Task: estimate the rev-vdW-DF2//r²SCAN+rVV10 result for HBr/m-HfO2(-111) at a coverage of 1.5 HBr per nm², starting from the clean surface (1.31 nm² slab cell).
Answer: shift of the vacuum level from the unmodified surface (against the potential deep in the slab) 0.21 eV

Q: What does RPBE//r²SCAN+rVV10 give for GaN(0001) with 1.9 × 10¹⁴ HCl/cm² adsorbed on an initial termination of 75% Ga–NH2 and 25% Ga–NH3 (1.05 nm² slab cell) (remark: a rebuilt layer, which a real surface needn't reach; the polar slab has an unscreened field)?
A: The shift of the vacuum level from the unmodified surface (against the potential deep in the slab) is 0.77 eV.

Q: What does r²SCAN+rVV10 give for AlN(10-10), with one OH on each top Al and one H on each top N, after replacing 1.1 OH per nm² by Br (0.93 nm² cell) (remark: the starting surface has a lower form)?
A: The shift of the vacuum level from the unmodified surface (against the potential deep in the slab) is 0.37 eV.

Task: estimate the RPBE//r²SCAN+rVV10 result for a reconstructed hydroxylated tetragonal SrTiO3(001), SrO-terminated, with OH bridging two Sr and lattice OH, after adsorbing 3.3 HF per nm² (1.21 nm² slab cell).
Answer: shift of the vacuum level from the unmodified surface (against the potential deep in the slab) 0.57 eV

Q: What does r²SCAN+rVV10 give for initially clean Ge(100)-p(2×2) with buckled dimers after adsorption of 4.7 I atoms per nm² (1.28 nm² slab cell) (remark: this method missed its lab check on level shifts)?
A: The shift of the vacuum level from the unmodified surface (against the potential deep in the slab) is 0.61 eV.

Task: estimate the rev-vdW-DF2//r²SCAN+rVV10 result for initially bare MgO(100), after adsorbing 11.4 HBr per nm² (1.41 nm² cell) (remark: a rebuilt layer, which a real surface needn't reach).
Answer: shift of the vacuum level from the unmodified surface (against the potential deep in the slab) 2.87 eV

Q: What does RPBE//r²SCAN+rVV10 give for initially bare Cu2O(111), after adsorbing 4.8 HCl per nm² (1.24 nm² cell) (remark: a rebuilt layer, which a real surface needn't reach)?
A: The shift of the vacuum level from the unmodified surface (against the potential deep in the slab) is 0.88 eV.

Task: estimate the HSE06//r²SCAN+rVV10 result for initially clean bixbyite Y2O3(111) after adsorption of 4.6 HBr/nm² (1.94 nm² slab cell) (remark: a rebuilt layer, which a real surface needn't reach).
Answer: shift of the vacuum level from the unmodified surface (against the potential deep in the slab) 1.03 eV

Q: What does r²SCAN+rVV10 give for initially bare GaAs(110), after adsorbing 2.2 O per nm² (1.35 nm² cell) (remark: a rebuilt layer, which a real surface needn't reach; this method missed its lab check on level shifts)?
A: The shift of the vacuum level from the unmodified surface (against the potential deep in the slab) is -0.14 eV.